[HSE06 hybrid DFT] orthorhombic intermetallic Sr5Cu3 [Fmmm, #69], neutral missing Sr atom (4-fold site), 32-site supercell: density of states within about 0.4 eV of the Fermi level = 0.581 states/eV per atom
[DFT (PBEsol)] HfRuPtSi2 [I-4m2]: density of states within about 0.4 eV of the Fermi level = 0.366 states/eV per atom
[DFT (PBEsol)] L12 Ni3Sn [Pm-3m, #221], substitutional Ir impurity at the Ni site, 16.7% Ir substitution: density of states within about 0.4 eV of the Fermi level = 1.017 states/eV per atom
[DFT (PBEsol)] trigonal intermetallic AuAg2In [P-3m1, #164] (remark: doubtful): density of states within about 0.4 eV of the Fermi level = 0.285 states/eV per atom
[GFN1-xTB (tight binding)] TiSe [P-6m2]: density of states within about 0.4 eV of the Fermi level = 3.174 states/eV per atom
[MS-B86bl] Ba3Fe2InO9 [P-3m1], neutral Fe vacancy, 30-atom cell: density of states within about 0.4 eV of the Fermi level = 0.371 states/eV per atom, largest spin moment on one atom = 2.456 μB
[r2SCAN meta-GGA] hexagonal intermetallic LaYNi4Ga2 [P-6m2, #187]: density of states within about 0.4 eV of the Fermi level = 0.614 states/eV per atom
[r2SCAN meta-GGA] hexagonal intermetallic TiWCo4 [P-6m2, #187], substitutional vanadium impurity at the Ti site, 1 out of 6: density of states within about 0.4 eV of the Fermi level = 1.110 states/eV per atom, spin polarisation near the Fermi level = -28.21 %, net spin moment of the cell = 42.04 μB, largest spin moment on one atom = 1.774 μB
[r2SCAN meta-GGA] cubic gallium(III) antimonide (GaSb) [Fm-3m, #225]: density of states within about 0.4 eV of the Fermi level = 0.517 states/eV per atom
[HSE06 hybrid DFT] monoclinic Sc6SiS5 [C2/m, #12], substitutional Ge impurity at the Si site, 1 out of 4: density of states within about 0.4 eV of the Fermi level = 0.354 states/eV per atom
[r2SCAN+SOC] TaWSi [Pnma]: density of states within about 0.4 eV of the Fermi level = 0.559 states/eV per atom
[HSE06 hybrid DFT] orthorhombic rhodium indium sulfide (RhIn2S4) [Imma, #74]: density of states within about 0.4 eV of the Fermi level = 0.222 states/eV per atom
[DFT (PBEsol)] orthorhombic intermetallic Ti5In6 [Immm, #71], neutral missing Ti atom (site 3 of 3), 33-site supercell: density of states within about 0.4 eV of the Fermi level = 0.910 states/eV per atom
[HSE06 hybrid DFT] orthorhombic hafnium tungsten silicide (HfWSi) [Pnma, #62], substitutional Bi impurity at the Si site, 1 out of 8: density of states within about 0.4 eV of the Fermi level = 0.353 states/eV per atom
[HSE06+D3(BJ)] trigonal YSb4Te7 [P-3m1, #164], substitutional Pb impurity at the Sb site (3-fold site), 1 out of 12: density of states within about 0.4 eV of the Fermi level = 0.331 states/eV per atom
[r2SCAN+rVV10] D022 tantalum trialuminide, substitutional Sn impurity at the Ta site, 1 out of 9: density of states within about 0.4 eV of the Fermi level = 0.269 states/eV per atom
[DFT (PBEsol)] L11 PtCu [R-3m]: density of states within about 0.4 eV of the Fermi level = 0.534 states/eV per atom
[DFT (PBEsol)] Ti2Al [P63/mmc], neutral Ti vacancy (11-fold site), 36-atom cell: density of states within about 0.4 eV of the Fermi level = 1.120 states/eV per atom
[HSE06 hybrid DFT] trigonal intermetallic TiTa2Mo6 [P-31m, #162], substitutional Cr impurity at the Mo site, 1 out of 18: density of states within about 0.4 eV of the Fermi level = 0.554 states/eV per atom
[HSE06 hybrid DFT] monoclinic zirconium niobium titanium silicide (ZrNbTi6Si8) [P2/m, #10], neutral missing Si atom (next to 1 Nb, 4 Si, 5 Ti and 2 Zr), 32-site supercell: density of states within about 0.4 eV of the Fermi level = 0.472 states/eV per atom
[optB88-vdW] CaIr2In7 [I4/mmm], neutral Ir vacancy, 30-atom cell: density of states within about 0.4 eV of the Fermi level = 0.471 states/eV per atom
[vdW-DF] trigonal vanadium molybdenum carbide (VMoC) [P3m1, #156], substitutional Re impurity at the Mo site, 11.1% Re substitution: density of states within about 0.4 eV of the Fermi level = 0.517 states/eV per atom
[mBEEF] A15 V3Pd: density of states within about 0.4 eV of the Fermi level = 1.277 states/eV per atom
[r2SCAN meta-GGA] orthorhombic intermetallic Ti4Al3 [Cmmm, #65], neutral missing Ti atom (15-fold site), 28-site supercell: density of states within about 0.4 eV of the Fermi level = 0.727 states/eV per atom